Simulation summary

## In-Zn-O in the amorphous phase (In:Zn at. ratio 5:1), In atom (bonded to 6 O; 3.91 Å from the defect) at an O vacancy (charge 0; the missing O was bonded to 3 In; nearest metals In at 1.8 Å, In at 1.9 Å, In at 2.4 Å, Zn at 3.0 Å and In at 3.8 Å)
r²SCAN results
remark: such values missed their lab check, which had only other elements; a learned potential made the glass
¹¹⁵In NQCC (C_Q): 323 MHz
EFG asymmetry parameter η: 0.55

## amorphous oxide with a metal composition of In:Ga:Zn = 2:1:3, In atom (bonded to 6 O; 3.45 Å from the defect) at interstitial H (charge -1; as H on metal; nearest metals Zn at 1.7 Å, Zn at 1.7 Å, Zn at 2.6 Å, Zn at 2.7 Å and Zn at 3.0 Å)
r²SCAN results
remark: such values missed their lab check, which had only other elements; a learned potential made the glass; usually not the lowest form at this charge; includes a lasting rearrangement of the glass
¹¹⁵In NQCC (C_Q): -234 MHz
EFG asymmetry parameter η: 0.72

## amorphous oxide with a metal composition of In:Ga:Zn = 3:2:1, In atom (bonded to 6 O; 3.40 Å from the defect) at an O vacancy with one H 3.5 Å away (charge -1; as H on metal; the missing O was bonded to 1 Ga and 3 Zn; the metals nearest to the vacant site are Zn at 1.5 Å, Ga at 1.7 Å, Zn at 2.0 Å, In at 3.3 Å and Ga at 3.5 Å)
r²SCAN results
remark: such values missed their lab check, which had only other elements; a learned potential made the glass; metals trap two of the electrons, and in HSE06 such forms are almost never as stable as charge +1
¹¹⁵In NQCC (C_Q): 240 MHz
EFG asymmetry parameter η: 0.36

## In-Zn-O in the amorphous phase (In:Zn at. ratio 1:2), In atom (bonded to 5 O; 2.46 Å from the defect) at interstitial H (charge +1; as a hydroxyl; nearest metals Zn at 2.2 Å, In at 2.5 Å, In at 2.7 Å, Zn at 2.8 Å and Zn at 2.9 Å)
HSE06 on r2SCAN geometries results
remark: such values missed their lab check, which had only other elements; a learned potential made the glass
¹¹⁵In NQCC (C_Q): -99 MHz

## In-Zn-O in the amorphous phase (In:Zn at. ratio 2:1), In atom (bonded to 5 O; to 4 O without the defect; 3.36 Å from the defect) at an O vacancy with one H 4.4 Å away (charge -1; as H on metal; the missing O was bonded to 2 In and 2 Zn; the metals nearest to the vacant site are In at 1.8 Å, In at 2.0 Å, Zn at 2.2 Å, Zn at 3.2 Å and In at 3.5 Å)
r²SCAN results
remark: such values missed their lab check, which had only other elements; a learned potential made the glass; the structure isn't a minimum in HSE06; it may ionize in a larger cell; metals trap two of the electrons, and in HSE06 such forms are almost never as stable as charge +1
¹¹⁵In NQCC (C_Q): -245 MHz
EFG asymmetry parameter η: 0.39

## In-Ga-O in the amorphous phase (In:Ga at. ratio 2:1), In atom (neighbours O at 2.10, 2.11, 2.17, 2.43, 2.44 and 2.55 Å; H at 1.96 Å; nearest metal Ga at 3.20 Å; 1.96 Å from the defect) at interstitial H (charge -1; as H on metal; nearest metals In at 2.0 Å, In at 2.0 Å, Ga at 3.0 Å, Ga at 3.2 Å and In at 3.5 Å)
LAK on r2SCAN geometries results
remark: such values missed their lab check, which had only other elements; a learned potential made the glass; usually not the lowest form at this charge; includes a lasting rearrangement of the glass; the sign means little, as η is near 1
¹¹⁵In NQCC (C_Q): -224 MHz
EFG asymmetry parameter η: 0.91

## In-Ga-O in the amorphous phase (In:Ga at. ratio 3:1), In atom (with a share of the trapped electrons; neighbours O at 2.18, 2.24, 2.29 and 2.33 Å; nearest metal In at 3.00 Å; 2.67 Å from the defect) at an O vacancy holding one H (charge -1; as H on metal; the missing O was bonded to 3 In and 1 Ga; nearest metals In at 2.1 Å, In at 2.2 Å, Ga at 2.5 Å, In at 2.7 Å and In at 3.6 Å)
r²SCAN results
remark: such values missed their lab check, which had only other elements; a learned potential made the glass; it may ionize in a larger cell; metals trap two of the electrons, and in HSE06 such forms are almost never as stable as charge +1; the sign means little, as η is near 1
¹¹⁵In NQCC (C_Q): -147 MHz
EFG asymmetry parameter η: 0.97

## amorphous oxide with a metal composition of In:Ga:Zn = 2:3:1, In atom (bonded to 5 O; 3.46 Å from the defect) at an O vacancy holding one H (charge +1; as H on metal; the missing O was bonded to 1 In, 2 Ga and 1 Zn; nearest metals Ga at 1.8 Å, Zn at 2.2 Å, In at 2.4 Å, Ga at 3.1 Å and Zn at 3.5 Å)
r²SCAN results
remark: such values missed their lab check, which had only other elements; a learned potential made the glass; includes a lasting rearrangement of the glass; the sign means little, as η is near 1
¹¹⁵In NQCC (C_Q): -121 MHz
EFG asymmetry parameter η: 0.98

## In-Zn-O in the amorphous phase (In:Zn at. ratio 1:1), In atom (bonded to 5 O; 3.48 Å from the defect) at interstitial H (charge -1; as a hydroxyl; nearest metals Zn at 2.3 Å, In at 2.5 Å, Zn at 2.5 Å, Zn at 2.7 Å and In at 3.0 Å)
LAK on r2SCAN geometries results
remark: such values missed their lab check, which had only other elements; a learned potential made the glass; it may ionize in a larger cell; metals trap two of the electrons, and in HSE06 such forms are almost never as stable as charge +1; includes a lasting rearrangement of the glass
¹¹⁵In NQCC (C_Q): -288 MHz

## amorphous oxide with a metal composition of In:Ga:Zn = 1:2:1, In atom (bonded to 5 O; 3.00 Å from the defect) at interstitial H (charge -1; as a hydroxyl; nearest metals Ga at 2.5 Å, Ga at 2.5 Å, Ga at 2.8 Å, In at 2.8 Å and In at 3.0 Å)
r²SCAN results
remark: such values missed their lab check, which had only other elements; a learned potential made the glass; it may ionize in a larger cell; metals trap two of the electrons, and in HSE06 such forms are almost never as stable as charge +1; includes a lasting rearrangement of the glass
¹¹⁵In NQCC (C_Q): 227 MHz
EFG asymmetry parameter η: 0.89

## In-Zn-O in the amorphous phase (In:Zn at. ratio 1:3), In atom (with a share of the trapped electrons; neighbours O at 2.13, 2.16 and 2.18 Å; nearest metal Zn at 2.53 Å; 2.2 Å from the defect) at an O vacancy holding one H (charge -1; as H on metal; the missing O was bonded to 2 In and 2 Zn; nearest metals Zn at 2.1 Å, In at 2.2 Å, In at 2.3 Å, Zn at 2.8 Å and Zn at 3.0 Å)
LAK on r2SCAN geometries results
remark: such values missed their lab check, which had only other elements; a learned potential made the glass; it may ionize in a larger cell; metals trap two of the electrons, and in HSE06 such forms are almost never as stable as charge +1
¹¹⁵In NQCC (C_Q): -410 MHz
EFG asymmetry parameter η: 0.40

## amorphous oxide with a metal composition of In:Ga:Zn = 3:1:1, In atom (bonded to 6 O; 3.73 Å from the defect) at an O vacancy holding one H (charge +1; as H on metal; the missing O was bonded to 4 In; nearest metals In at 2.1 Å, In at 2.2 Å, In at 2.6 Å, In at 2.6 Å and In at 3.7 Å)
HSE06 on r2SCAN geometries results
remark: such values missed their lab check, which had only other elements; a learned potential made the glass
¹¹⁵In NQCC (C_Q): 167 MHz

## amorphous oxide with a metal composition of In:Ga:Zn = 10:1:1, In atom (bonded to 6 O; 3.96 Å from the defect) at interstitial H (charge -1; as H on metal; nearest metals In at 1.8 Å, Zn at 2.2 Å, In at 2.8 Å, In at 3.2 Å and In at 3.2 Å)
HSE06 on r2SCAN geometries results
remark: such values missed their lab check, which had only other elements; a learned potential made the glass; usually not the lowest form at this charge; includes a lasting rearrangement of the glass
¹¹⁵In NQCC (C_Q): 282 MHz

## In-Ga-O in the amorphous phase (In:Ga at. ratio 1:2), In atom (bonded to 5 O; 3.19 Å from the defect) at interstitial H (charge +1; as a hydroxyl; nearest metals Ga at 2.5 Å, In at 2.6 Å, Ga at 2.7 Å, Ga at 2.8 Å and In at 3.2 Å)
HSE06 on r2SCAN geometries results
remark: such values missed their lab check, which had only other elements; a learned potential made the glass
¹¹⁵In NQCC (C_Q): 221 MHz

## amorphous In2O3, In atom (with a share of the trapped electrons; neighbours O at 2.12, 2.19, 2.26, 2.36 and 2.52 Å; nearest metal In at 3.26 Å; 2.86 Å from the defect) at interstitial H (charge -1; as a hydroxyl; nearest metals In at 2.5 Å, In at 2.7 Å, In at 2.9 Å, In at 2.9 Å and In at 3.1 Å)
HSE06 on r2SCAN geometries results
remark: such values missed their lab check, which had only other elements; a learned potential made the glass; the structure isn't a minimum in HSE06; it may ionize in a larger cell; metals trap two of the electrons, and in HSE06 such forms are almost never as stable as charge +1
¹¹⁵In NQCC (C_Q): -199 MHz
EFG asymmetry parameter η: 0.19

## In-Ga-O in the amorphous phase (In:Ga at. ratio 1:1), In atom (bonded to 6 O at 2.11 to 2.28 Å), non-defective cell, melt-quench realization 7
HSE06 on r2SCAN geometries results
remark: such values missed their lab check, which had only other elements; a learned potential made the glass
¹¹⁵In NQCC (C_Q): 118 MHz

## amorphous oxide with a metal composition of In:Ga:Zn = 5:1:3, In atom (bonded to 5 O; 3.84 Å from the defect) at an O vacancy holding one H (charge -1; as H on metal; the missing O was bonded to 4 In; nearest metals In at 1.7 Å, In at 1.8 Å, In at 2.2 Å, In at 2.4 Å and Zn at 3.2 Å)
LAK on r2SCAN geometries results
remark: such values missed their lab check, which had only other elements; a learned potential made the glass; it may ionize in a larger cell; metals trap two of the electrons, and in HSE06 such forms are almost never as stable as charge +1
¹¹⁵In NQCC (C_Q): -216 MHz